Simulation summary

1. LaSc$_{4}$Ga$_{5}$ (P4/mmm): DFT-r2SCAN density of states within about 0.2 eV of the Fermi level 0.438 states/eV per atom